Calculated properties

* zirconium titanium niobium antimonide ZrTi$_{3}$Nb$_{2}$Sb$_{2}$ (space group I4mm, no. 107): WC (remark: doubtful: it includes the strain energy of another functional's geometry) energy of mixing from Ti2NbSb and Zr2NbSb in the P4/mmm structure 23.80 meV/atom